Simulation summary

[DFT-PBE] ScAgO₂ (scandium silver oxide) (P6₃/mmc, No. 194), point defect V_O[0], simulation box of 32 atoms: average outward movement of the atoms coordinating the defect site = -0.097 Å, largest host-atom relaxation distance = 0.517 Å
[DFT (LDA)] C₂SiTi₃ MAX phase, point defect V_Si[0], simulation box of 48 atoms: DOS within ~0.4 eV of E_F = 0.351 states/eV per atom
[DFT-PBEsol] Fe2Co (Fmmm), (100) surface, 7.0 Å film: work function = 4.1 eV
[DFT-PBEsol] GePd₂Si (Pmc2₁, No. 26): mean atomic volume = 15 Å^3/atom
[DFT-PBE] Ni2In3, (0001) film, about 10 Å thick: work function = 4.0 eV
[PBE+D3(BJ)] Mo₂Se₃Te₅V₂ (Pm, No. 6), 2D sheet, 2-layer slab (remark: doubtful): work function = 4.7 eV
[WC] CaCdF₄ (calcium cadmium fluoride) (P4/mmm, No. 123), point defect Y_Cd, substituted fraction x = 1/4 (remark: doubtful): total spin magnetic moment of the cell = 0.224 Bohr magnetons, maximum spin magnetic moment on a single atom = 0.050 Bohr magnetons
[rVV10] zinc-blende BiTl, (110) face, slab thickness = 14.5 Å (remark: doubtful: it includes the strain energy of another functional's geometry): surface energy = 0.3 J m⁻²
[PET-MAD-S 1.6 (machine-learned potential)] SnGe3Hf2N8 (Pm): G_VRH = 37.67 GPa, Young's modulus (Voigt–Reuss–Hill average) = 101.0 GPa, highest phonon frequency at q = 0 for the cell used in the calculation = 888.5 cm-1, Poisson's ratio from the Hill-averaged bulk and shear moduli = 0.340, aggregate compressional wave velocity V_P = 4.855 km/s, isotropic aggregate V_S = 2.390 km/s
[DFT-PBE] CuPt-ordered AlAs₂Ga, (11-20) face, slab thickness = 4.1 Å: electron affinity (EA) = 3.7 eV
[HSE06@PBE] w-BN (P63mc), (11-20) surface, 11.5 Å film: E_vac − E_VBM = 7.6 eV
[DFT-PBEsol] AlCu2GaO4 (P-3m1), neutral Ga vacancy, 32-atom cell: average outward movement of the atoms coordinating the defect site = 0.110 Å, largest host-atom relaxation distance = 0.128 Å
[r2SCAN+rVV10] CsGaTe₂ (cesium gallium telluride) (C2/c, No. 15), point defect Liᵢ[0], 32-atom supercell, referenced to the pure elements (remark: doubtful: it includes the strain energy of another functional's geometry): ΔE_f = 0.3 eV
[DFT (LDA)] Ge₂Si₄Ta₃, (001)-cut slab, t_film ≈ 13 Å, surface ∥ parent {0001}_hex, Sn replacing the outermost Si: DOS within ~0.2 eV of E_F = 0.618 states/eV per atom
[PET-OMat-S (machine-learned potential)] Cu3VSe4 (P-43m): enthalpy of formation = -0.5 eV per atom
[MACE-MPA-0 (machine-learned potential)] CdHgZnTe₃ (cadmium mercury zinc telluride) (P3m1, No. 156): G_VRH = 14.29 GPa, Young's modulus (Voigt–Reuss–Hill average) = 37.97 GPa, elastic stiffness c11 = 60.07 GPa, elastic stiffness c12 = 27.30 GPa, elastic stiffness c13 = 22.50 GPa, elastic stiffness c33 = 67.47 GPa